According to HSE06 hybrid DFT, Ca3CrN3(110) surface [Cmcm] (Ca termination above N and Ca, from the bulk band edges) has an electron affinity of 2.49 eV.
At the r2SCAN+rVV10 level, CuMg2InSe4(001) surface [Cm] (Mg termination above Se, from the bulk band edges) shows an electron affinity of 4.10 eV.
At the HSE06 hybrid DFT level, Rb3BP2(11-1) surface [C2/c] (Rb termination above P, from the bulk band edges) shows an electron affinity of 0.76 eV.
According to HSE06 hybrid DFT, Ca9Sn3O2(01-12) surface [P-3m1] (half a layer of Ca termination above Ca3Sn3O2, from the bulk band edges) has an electron affinity of 1.61 eV.
Experimentally, La2O3 (P-3m1) has an electron affinity of 1.9 eV. At the HSE06 hybrid DFT level, hexagonal lanthanum sesquioxide(01-11) surface [P-3m1] (O termination above La, from the bulk band edges) shows an electron affinity of 0.62 eV.
When Zn2SnO4 (Fd-3m) is measured, the electron affinity is 4.33 eV. At the HSE06 hybrid DFT level, inverse spinel dizinc stannate(001) surface [Imma] (Zn termination above 2 O, from the bulk band edges) shows an electron affinity of 3.85 eV.
According to r2SCAN meta-GGA, the (011) surface of Sr5Zr3F22 [P21212] (ending in 2 F over F and F, from the bulk band edges) has an electron affinity of 2.61 eV.
According to HSE06 hybrid DFT, Zn5SeS4(001) surface [I-4m2] (half a layer of Zn termination above S, Zn, S, Zn, S, Zn and S, from the bulk band edges) has an electron affinity of 3.03 eV.
At the r2SCAN meta-GGA level, Ba2ZnTeO6(0001) surface [R-3m] (half a layer of Zn termination above Ba, from the bulk band edges) shows an electron affinity of 2.14 eV.
According to r2SCAN meta-GGA, CaGa4O7(100) surface [C2/c] (O termination above Ga, from the bulk band edges) has an electron affinity of 3.94 eV.
According to HSE06 hybrid DFT, Na2Ga2GeSe6(100) surface [Fdd2] (Se termination above Na, from the bulk band edges) has an electron affinity of 3.63 eV.
At the HSE06 hybrid DFT level, the (101) surface of Sr3SnS4 [I4/mmm] (ending in half a plane of SnS over SrS, from the bulk band edges) shows an electron affinity of 2.96 eV.
At the r2SCAN+rVV10 level, C24H32CuN4O6(111) surface [P-1] (H termination above half a layer of H, C (out of CH), C (out of CH), H, half a layer of C, C, H, H (out of CH), H (out of CH), C, CO, half a layer of H and C2H3ON, from the bulk band edges) shows an electron affinity of 3.54 eV.
At the HSE06 hybrid DFT level, the (101) surface of orthorhombic Ba2SiO4 [Pnma] (ending in 2 O over Ba, from the bulk band edges) shows an electron affinity of -0.58 eV.
At the r2SCAN meta-GGA level, Sr3Si4P6(10-1) surface [P21/m] (SrSi termination above 2 P, from the bulk band edges) shows an electron affinity of 2.22 eV.
At the r2SCAN+rVV10 level, TlTmS2(0001) surface [R-3m] (half a layer of Tl termination above S, from the bulk band edges) (remark: 4f levels left out) shows an electron affinity of 2.44 eV.